Calculated properties

| compound | case | theory | d_min(Hg–Namine) [Å] | longest bond length from Hg to the ligand's amine N [Å] | Hg–O(hydroxide) bond distance [Å] | Hg–OH2 bond length [Å] |
|---|---|---|---|---|---|---|
| [Hg(C2H8N2)(OH)(H2O)]⁺ dissolved in water | distorted seesaw, singlet, ligand bound by 2 amine N; ligand, in any protonation state: ethylenediamine | B3LYP-D4/C-PCM with no outer waters | 2.165 | 2.531 | 2.040 | 2.769 |